crystal	space group	theory	⟨ε_2^inter⟩ (800–2500 nm)
Ir2Rh4Sc2B	I4/mmm	r²SCAN	40
Hf4C3	R-3m	r²SCAN	24
AgCu9	Pmmm	r²SCAN	3.7
Sc4Pd2ZnAl	R-3m	r²SCAN	16
La2Cu2Si3	Cmcm	r²SCAN	25
PtLa	Pnma	r²SCAN	32
Sc2B3C	Pmm2	r²SCAN	8.8
MgRhAs	P-62m	r²SCAN	15
Pt6B	Fddd	r²SCAN	44
Ga2IrY2	C2/m	r²SCAN	31
Ru5VSc2B2	P4/mbm	r²SCAN	34
Pd6ScGe	Amm2	r²SCAN	42
In3Au8Ag2	C2/m	r²SCAN	39
NiPdAs	P4/nmm	r²SCAN	26
Zn2IrMgBa	P4/mmm	r²SCAN	5.1
Sn3Ga2Ba2	C2/m	r²SCAN	23
Ga3RuHf2	P63/mmc	r²SCAN	29
NiTbGe2	Cmcm	r²SCAN	27
AlNi4	I4/m	r²SCAN	44
Cu3Al	P4/mmm	r²SCAN	20
NiAuZn	Cm	r²SCAN	43
Ru6PdP4	P-6m2	r²SCAN	46
Al2Rh3Sc	P4/mmm	r²SCAN	33
OsThSi3	I4mm	r²SCAN	20
Ag2Ca3Ge3	Cmcm	r²SCAN	16
Cu2Zr2GeSiP2	P-4m2	r²SCAN	28
ZnAuAg	Cm	r²SCAN	22
Al7Ta8	P42/mnm	r²SCAN	51
CuPt2Mo	P4/mmm	r²SCAN	48
LuTiGe	P4/nmm	r²SCAN	20
NiB	Pnma	r²SCAN	27
ZrPTe	P4/nmm	r2SCAN+rVV10	8.5